cubic gallium monoarsenide, O substituting for As complexed with O substituting for As, charge +2, C2v symmetry, local vibrational mode: the 2nd highest of 6, shared by the defect's O and O
functional: DFT (r2SCAN)
isotope shift of the harmonic wavenumber (¹⁸O in place of ¹⁶O at both of the defect's O): -21.0 cm-1

cubic indium monophosphide in F-43m, no. 216, N substituting for P complexed with O substituting for P, charge +1, Cs symmetry, local vibrational mode: the highest of 6, mainly a stretch of In-N
functional: DFT (r2SCAN)
remark: the structure may be metastable in r2SCAN
isotope shift of the harmonic wavenumber (¹⁵N in place of ¹⁴N at the defect's N): -15.5 cm-1

sapphire (aluminium oxide), C substituting for Al complexed with C substituting for Al, charge -2, Ci symmetry, local vibrational mode: the 3rd highest of 5, shared by the defect's C and C
functional: DFT (r2SCAN)
remark: its lab check passed, but had no case like this
isotope shift of the harmonic wavenumber (¹³C in place of ¹²C at both of the defect's C): -34.1 cm-1

hafnium dioxide in Pca21, no. 29, Hf monovacancy complexed with the H interstitial, charge -1, C1 symmetry, local vibrational mode: the 3rd highest of 3, mainly a stretch of O-O
functional: DFT (r2SCAN)
remark: its lab check passed, but had no case like this
isotope shift of the harmonic wavenumber (¹⁸O in place of ¹⁶O at the defect's O): -25.4 cm-1
isotope shift of the harmonic wavenumber (¹⁸O in place of ¹⁶O at an O 1.49 Å from the defect's O): -22.1 cm-1

tungstenite (tungsten(IV) sulfide) in P63/mmc, no. 194, C substituting for S complexed with a S monovacancy, 2H polytype, at the measured lattice, charge 0, C3v symmetry, local vibrational mode: the 2nd highest of 2
functional: DFT (r2SCAN)
isotope shift of the harmonic wavenumber (¹³C in place of ¹²C at the defect's C): -18.9 cm-1